Computed values

Within MACE-MPA-0 (machine-learned potential), monoclinic PtGeO₃ [Cc, No. 9] is found to have a formation enthalpy of -0.9 eV per atom. Within SevenNet-l3i5 (machine-learned potential), L12 Au₃Pt [Pm3̄m, No. 221] is found to have a formation enthalpy of 0.0 eV per atom.